Calculated properties

Boltzmann equation in r²SCAN+U gives monoclinic Cl1 Gd1 Mo1 O4 in C2/m an off-diagonal share of the phonon thermal conductivity at room temperature in an r2SCAN+U BTE calculation of 16.38 % and a mean relative phonon linewidth at room temperature (BTE, r2SCAN+U) of 4.26 %.
Boltzmann equation in r²SCAN+U predicts that double perovskite Ba2NiMoO6 in Fm-3m has an off-diagonal share of the phonon thermal conductivity at room temperature in an r2SCAN+U BTE calculation of 4.71 % and a mean relative phonon linewidth at room temperature (BTE, r2SCAN+U) of 1.49 %.